Calculated properties

monoclinic zirconium oxide in P21/c, complex of substitutional calcium on the zirconium site and substitutional germanium on the zirconium site, most stable geometry for each charge state by DFT-HSE06 (remark: the pair may not be bound; not checked against measurements) => lowest eigenvalue of the elastic dipole tensor in charge state -4, with the Fermi level at the VBM (positive for lattice expansion) 11.5 eV, intermediate principal value of the elastic dipole tensor (positive = expansive) for charge state -4, Fermi level at the VBM 21.3 eV, largest principal elastic dipole component, q = -4, Fermi level referenced to and set at the VBM (positive sign for lattice dilation) 35.5 eV
diamond-cubic germanium, complex of a substitutional gallium dopant and a substitutional nitrogen dopant, most stable geometry for each charge state by DFT-HSE06 => algebraically smallest eigenvalue of Pij, the elastic dipole tensor, in the 0 charge state (positive if the crystal expands) -12.1 eV, middle principal value of the elastic dipole tensor Pij at q = 0 (positive = expands the crystal) -12.1 eV, P1 in the 0 charge state (elastic dipole principal values ordered P1 ≥ P2 ≥ P3, positive for dilatation of the crystal) -11.8 eV
clean (-111)-oriented monoclinic HfO2 surface, S atom (in CH3S; bonded to C, and to 2 Hf of the surface; accepting an H bond from O) of reacted MeSH (split into CH3S (on Hf) and H (on O)), areal coverage of 0.76 per square nanometer by r²SCAN ΔSCF on r²SCAN+rVV10 geometries (remark: its lab check passed, but had no case like this; other products may be lower) => S 2p3/2 binding energy (referenced to the vacuum level of the adsorbate-free surface, calibrated to one measured line) 166.78 eV
β-silicon nitride in P63/m, complex of substitutional titanium on the silicon site and a nitrogen-site vacancy, N site type: 3 × Si at mean 1.73 Å, spin polarization 0 μB at q = +3 and 1 μB at q = +2, metastable minimum used for q = +2 by DFT-r2SCAN (remark: it has rearranged away from the named sites; one charge is never the lowest (negative U); this method missed its lab check) => (3+/2+) triple donor level above the valence band 0.90 eV, (3+/2+) triple donor level below the conduction band 4.09 eV
diffusion of the interstitial N along the coincidence interface of RhAl(110) with O-terminated α-quartz SiO2(0001), commensurate 10:6 interface supercell, rotated 0°, SiO2 strained 0.9%/-1.1% by DFT-r2SCAN (remark: this method missed its lab check; an idealized interface; metastable, as the host can rebuild around the defect) => ΔE_seg (reference: same defect in bulk RhAl, negative = segregation favored) -3.23 eV
orthorhombic antipolar Hf0.75Zr0.25O2 (space group No. 61, Pbca) containing silicon on 6.25% of its cation sites, relaxed lattice parameters and positions (zero stress), one Hf23Zr7Si2O64 SQS, no configurational averaging by r²SCAN+rVV10 => effective coordination number of Si 4.6, average bond length lav of Si 1.762 angstrom, effective coordination number of Hf 6.8, average bond length lav of Hf 2.129 angstrom, effective coordination number of Zr 6.8, average bond length lav of Zr 2.145 angstrom
diffusion of the N self-interstitial along the Σ5 (001) twist grain boundary in rock-salt TiN by DFT-PBEsol (remark: not checked against measurements) => [310] migration barrier 1.95 eV, [-130] migration barrier 1.95 eV, lowest activation energy for migration along the boundary minus that in the bulk 1.18 eV, migration barrier in the easiest direction minus the bulk's, plus the segregation energy -4.36 eV
silicon in Fd-3m, Ta substituting for Si at the 90° Shockley partial, Burgers vector 1/6⟨112⟩, line along ⟨110⟩, glide plane (111), core structure: glide set, with the double-period reconstruction, one defect per 15.4 Å of line by HSE06 on r²SCAN geometries (remark: the same calculation in r2SCAN missed its lab check) => binding energy to the dislocation in charge state 0 (positive = attractive) 1.39 eV, binding energy to the dislocation in charge state +1 (positive = attractive) 1.37 eV, binding energy to the dislocation in charge state -1 (positive = attractive) 1.42 eV